Calculated properties

At the LAK ΔSCF on r2SCAN geometries level, a Zn atom (with a share of the trapped electrons; neighbours O at 2.00, 2.05 and 2.12 Å; nearest metal Zn at 2.61 Å; 1.41 Å from the defect) at an O vacancy (charge 0; the missing O was bonded to 1 Ga and 3 Zn; nearest metals Zn at 1.4 Å, Zn at 1.8 Å, Zn at 1.9 Å, Ga at 3.0 Å and Zn at 3.4 Å) in amorphous oxide of Ga and Zn in the atomic ratio 1:5 (remark: not checked against measurements; a learned potential made the glass; includes a lasting rearrangement of the glass) shows a core-electron binding energy shift ΔCEBE of Zn 2p from the Zn mean in the defect-free film of -0.21 eV. According to HSE06 ΔSCF on r2SCAN geometries, a Zn atom (neighbours O at 1.96, 2.02 and 2.03 Å; H at 1.61 Å; nearest metal Zn at 2.65 Å; 1.61 Å from the defect) at an O vacancy with one H 2.1 Å away (charge -1; as H on metal; the missing O was bonded to 2 In, 1 Ga and 1 Zn; the metals nearest to the vacant site are In at 1.3 Å, In at 2.1 Å, Ga at 2.3 Å, Zn at 2.7 Å and Ga at 3.4 Å) in amorphous InGaZnO4 cooled from the melt at 3 K/ps (remark: not checked against measurements; a learned potential made the glass; metals trap two of the electrons, and in HSE06 such forms are almost never as stable as charge +1; without the cell's charged background, about 0.2 eV higher per unit of positive charge) has a core-electron binding energy shift ΔCEBE of Zn 2p from the Zn mean in the defect-free film of 0.24 eV. According to HSE06 ΔSCF on r2SCAN geometries, a Zn atom (neighbours O at 1.86, 1.87 and 1.95 Å; nearest metal Zn at 2.56 Å; 2.09 Å from the defect) at an O vacancy (charge +2; the missing O was bonded to 1 In and 2 Zn; nearest metals Zn at 2.1 Å, Zn at 2.1 Å, In at 2.5 Å, In at 3.4 Å and Zn at 3.5 Å) in amorphous oxide of In and Zn in the atomic ratio 1:1 (remark: not checked against measurements; a learned potential made the glass; without the cell's charged background, about 0.2 eV higher per unit of positive charge) has a core-electron binding energy shift ΔCEBE of Zn 2p from the Zn mean in the defect-free film of 1.14 eV. According to LAK ΔSCF on r2SCAN geometries, a Zn atom (neighbours O at 1.91, 1.97, 1.98 and 2.06 Å; nearest metal Zn at 2.89 Å) in amorphous multicomponent oxide with In, Ga and Zn cations in a mole ratio of 1:1:2 (defect-free, melt-quenched sample 7) (remark: not checked against measurements; a learned potential made the glass) has a core-electron binding energy shift ΔCEBE of Zn 2p from the Zn mean in the defect-free film of -0.38 eV. At the LAK ΔSCF on r2SCAN geometries level, a Zn atom (neighbours O at 1.93, 1.94 and 1.96 Å; H at 1.68 Å; nearest metal Zn at 2.70 Å; 1.68 Å from the defect) at interstitial H (charge -1; as H on metal; nearest metals Zn at 1.7 Å, In at 1.9 Å, Zn at 2.2 Å, In at 2.5 Å and Zn at 2.9 Å) in amorphous In-Zn oxide (In:Zn = 1:3) (remark: not checked against measurements; a learned potential made the glass; usually not the lowest form at this charge; without the cell's charged background, about 0.2 eV higher per unit of positive charge) shows a core-electron binding energy shift ΔCEBE of Zn 2p from the Zn mean in the defect-free film of -0.13 eV. According to PBEsol ΔSCF on HSE06 geometries, a Zn atom (bonded to 4 O at 1.86 to 2.18 Å; 2.7 Å from the defect's centre; 2.6 Å into the amorphous InGaZn4O7 from the interface) at an O vacancy (charge +2; 2.7 Å into the amorphous InGaZn4O7 from the interface) in a stack of all-amorphous HfO2-on-InGaZn4O7 stack (remark: atoms' shifts narrowly missed their lab check; one small model of the interface; includes a wider rearrangement of the stack) has a change in the same atom's Zn 2p binding energy on introducing the defect of 0.50 eV, a contribution of initial-state effects to the zinc 2p XPS shift compared with the same atom without the defect of 0.58 eV and a core-hole screening contribution to the Zn 2p shift with respect to the same atom in the absence of the defect of -0.08 eV. At the LAK ΔSCF on r2SCAN geometries level, a Zn atom (with a share of the trapped electrons; neighbours O at 1.94, 1.98 and 1.99 Å; nearest metal In at 2.72 Å; 2.77 Å from the defect) at interstitial H (charge -1; as a hydroxyl; nearest metals Zn at 2.4 Å, Zn at 2.4 Å, Zn at 2.6 Å, Zn at 2.8 Å and In at 2.9 Å) in amorphous oxide of In and Zn in the atomic ratio 1:5 (remark: not checked against measurements; a learned potential made the glass; it may ionize in a larger cell; metals trap two of the electrons, and in HSE06 such forms are almost never as stable as charge +1; without the cell's charged background, about 0.2 eV higher per unit of positive charge) shows a core-electron binding energy shift ΔCEBE of Zn 2p from the Zn mean in the defect-free film of -0.40 eV. At the LAK ΔSCF on r2SCAN geometries level, a metal with a share of the trapped electrons at an O vacancy holding one H (charge -1; with two electrons trapped on metals) in amorphous In-Ga-Zn oxide (In:Ga:Zn = 1:3:6) (remark: not checked against measurements; a learned potential made the glass; without the cell's charged background, about 0.2 eV higher per unit of positive charge; most sites may ionize in a larger cell; some sites include a lasting rearrangement of the glass; most sites are probably less stable than at charge +1) shows a mean shift in Zn 2p core-electron binding energy (ΔCEBE) across 21 sites where the atom is zinc, measured from that element's average in the defect-free film of -0.17 eV, a Zn 2p CLS (min. of 21 Zn sites, site BE minus average Zn BE in the defect-free film) of -0.84 eV and a maximum ΔEB(Zn 2p) over 21 Zn-occupied sites, referenced to the mean for Zn in the defect-free film of 0.32 eV. At the r2SCAN ΔSCF level, a sulfur–zinc defect pair (S_O–Zn_Ga) in monoclinic gallium sesquioxide (charge +1, on the O site with 3 Ga at 1.84 to 1.94 Å and the Ga site with 6 O at 1.94 to 2.07 Å, atom: Zn with 5 O at 1.96 to 2.14 Å and 1 S at 2.65 Å, part of the defect) (remark: such values missed their lab check, which had only other elements) shows a Zn 2p core-level binding energy shift relative to substitutional Zn on the Ga site in charge state -1 of 1.13 eV, an initial-state contribution to the Zn 2p core-level shift relative to substitutional Zn on the Ga site in charge state -1 of 1.53 eV and a final-state component of the Zn 2p CLS (vs. Zn_Ga with q = -1) of -0.40 eV. According to LAK ΔSCF on r2SCAN geometries, the metal atom (of those within 4 Å) whose 1s level changes most at an O vacancy (charge +2) in amorphous oxide of Ga and Zn in the atomic ratio 2:1 (remark: not checked against measurements; a learned potential made the glass; without the cell's charged background, about 0.2 eV higher per unit of positive charge; some sites include a lasting rearrangement of the glass) has a Zn 2p core-level shift (CLS) averaged over the 7 sites with 3 O as bonded neighbours and referenced to the mean Zn binding energy in the defect-free film of 0.64 eV and a Zn 2p core-level shift (CLS) averaged over the 4 sites with 4 O as bonded neighbours and referenced to the mean Zn binding energy in the defect-free film of 0.41 eV. At the HSE06 ΔSCF on r2SCAN geometries level, a Zn atom (neighbours O at 1.90, 1.97, 2.00 and 2.11 Å; nearest metal In at 3.00 Å) in amorphous oxide of In and Zn in the atomic ratio 5:1 (defect-free, melt-quenched sample 6) (remark: not checked against measurements; a learned potential made the glass) shows a core-electron binding energy shift ΔCEBE of Zn 2p from the Zn mean in the defect-free film of -0.12 eV. At the HSE06 ΔSCF on r2SCAN geometries level, a Zn atom (with a share of the trapped electrons; neighbours O at 1.95, 2.09 and 2.14 Å; H at 2.18 Å; nearest metal Ga at 2.47 Å; 2.08 Å from the defect) at an O vacancy holding one H (charge -1; as H on metal; the missing O was bonded to 2 Ga and 1 Zn; nearest metals Ga at 1.9 Å, Zn at 2.1 Å, Ga at 2.6 Å, Zn at 3.0 Å and Zn at 3.1 Å) in amorphous oxide of Ga and Zn in the atomic ratio 1:1 (remark: not checked against measurements; a learned potential made the glass; metals trap two of the electrons; without the cell's charged background, about 0.2 eV higher per unit of positive charge) shows a core-electron binding energy shift ΔCEBE of Zn 2p from the Zn mean in the defect-free film of -0.09 eV.